clean W(110) versus β-Si3N4(0001) with surface densities of 6.0 nm⁻² OH and 6.0 nm⁻² NH, initial uptake of tetrakis(dimethylamido)hafnium after the inhibitor 3-hexyne (100 Pa; a full layer wherever it stays), gas-phase precursor at a pressure of 10 Pa; transition-state theory on rev-vdW-DF2//r²SCAN+rVV10 (no better than guessing on published processes) (remark: this method missed its lab check on sticking probabilities; first steps on ideal surfaces, not a film's selectivity; the slab has a lower form; this approach missed its lab check on selectivity; uptake on W(110) is rough); log10 of the uptake rate on W(110) over that on hydroxylated Si3N4 (150 °C) -23.7; log10 of the uptake rate on W(110) over that on hydroxylated Si3N4 (250 °C) -21.2; log10 of the uptake rate on W(110) over that on hydroxylated Si3N4 (350 °C) -19.2